r2SCAN+rVV10 gives an O atom (in ClHOSn; bonded to H and Sn, and to Zn of the surface; donating an H bond to O) of the adsorbed product of the step O-SnCl3* + H2O → O-SnCl2(OH)* + HCl (earlier: SnCl4 binds at O-H and loses Cl as HCl) on hydroxylated wurtzite ZnO(0001) surface with 5.6 OH per nm² in bridge sites (surface coverage 0.92 nm⁻²) (remark: the slab has an unscreened polarization field; the product may have lower forms) a bond length O-H of 0.99 Å, a bond length O-Sn of 2.09 Å, a bond length O-Zn (to the surface) of 2.01 Å, a hydrogen-bond length from H to its acceptor (donated to O) of 1.79 Å and a height above the adsorbate-free surface's top heavy atom of 0.8 Å. r2SCAN+rVV10 predicts that a surface O atom (bonded to H and Al, and to Hf of the adsorbate; donating an H bond to N; 0.5 Å below the adsorbate-free surface's top heavy atom) beside intact adsorbed Hf(NEt2)4 on amorphous Al2O3 with 7.2 OH per nm² (coverage 0.45 per nm²) (remark: one small patch, and a learned potential made the glass; the surface is metastable, as it has a lower form; at best metastable, as a reacted form is lower) has a bond length O-H of 0.99 Å, a bond length O-Al of 1.83 Å, a bond length O-Hf (to the adsorbate) of 2.31 Å and a hydrogen-bond length from H to its acceptor (donated to N) of 1.89 Å.